Computed values

Sc$_9$Al$_3$O$_2$ in P-3m1, Zn$_{Al}$ center (site 1 of 2), 1/6 substitution / LDA / N(E) within ~0.4 eV of E$_F$ 0.841 states/eV per atom
HfNiSi$_3$ in Cmmm, (100) surface, 3.9 Å thick / r2SCAN / work function Φ 4.69 eV